Simulation summary

compound  space group  case  method  remark  result
rearranged form of amorphous InGaZnO4 with OH  -  recoil ejection of Zn from the surface, kick along the outward normal to the Zn atom, which has 4 Zn-O bonds to the surface and lies 1.66 Å below the highest atom, 1.16 nm² cell at 0 K  DFT-r2SCAN  a learned potential made the glass; on a coarse k-mesh that may miss the band edges  theoretical band gap E_g of the slab prior to recoil 1.93 eV
bromine-terminated silicon (100) in the 2×1 reconstruction (one Br at each end of every dimer)  -  recoil ejection of SiBr from the surface, 1.18 nm² cell, 0 K, initial velocity along the outward normal given to the whole SiBr unit, which is anchored by 3 Si-Si bonds and whose Si sits 2.10 Å below the top atom  DFT-r2SCAN  on a coarse k-mesh that may miss the band edges  theoretical band gap E_g of the slab prior to recoil 1.52 eV
amorphous HfO2 with 6.7 OH per nm², then modified (OH replaced by Cl: 5.0 per nm²)  -  recoil ejection of HfCl from the surface, kick along the outward normal to the group HfCl as a whole, which has 3 Hf-O and 2 Hf-Cl bonds to the surface and whose Hf lies 2.36 Å below the highest atom, 1.19 nm² cell at 0 K  DFT-r2SCAN  a learned potential made the glass; on a coarse k-mesh that may miss the band edges  theoretical band gap E_g of the slab prior to recoil 4.40 eV
reconstructed amorphous SiO2 with F  -  recoil ejection of SiF from the surface, recoil group: whole SiF, direction: outward normal, Si-O bonds to surface: 3, depth of group's Si below highest atom: 1.22 Å, cell: 1.45 nm², temperature: 0 K  DFT-r2SCAN  a learned potential made the glass; on a coarse k-mesh that may miss the band edges  theoretical band gap E_g of the slab prior to recoil 6.54 eV
hydroxylated wurtzite ZnO(0001), with 5.6 bridging OH per nm²  -  recoil ejection of Zn from the surface, PKA: Zn with 4 Zn–O bonds to the surface, depth from topmost atom: 2.37 Å, direction: outward normal, cell: 1.08 nm², temperature: 0 K  DFT-r2SCAN  on a coarse k-mesh that may miss the band edges  theoretical band gap E_g of the slab prior to recoil 1.56 eV
hexagonal AlN  P63mc, #186  cleavage fracture on a (10-10) plane decorated with Te_N substitutional defects, wurtzite, 1.62 Te atoms/nm² (1 per 4 primitive surface cells), charge-neutral supercell, cleaved across an interlayer spacing of 1.79 Å, both faces terminated by Al and N, Te at the relaxed surface after cleavage  DFT-r2SCAN  may depend on the slab's thickness; on a k-mesh that may miss the band edges  theoretical slab bandgap with surface states 1.03 eV
initially bare MgO(100), then modified (O replaced by 2 Cl: 0.7 per nm²)  -  recoil ejection of MgCl from the surface, kick along the outward normal to the group MgCl as a whole with ligands that it shared with its neighbours, which has 4 Mg-O and 3 Cl-Mg bonds to the surface and whose Mg lies 2.45 Å below the highest atom, 1.41 nm² cell at 0 K  DFT-r2SCAN  on a coarse k-mesh that may miss the band edges  theoretical band gap E_g of the slab prior to recoil 3.77 eV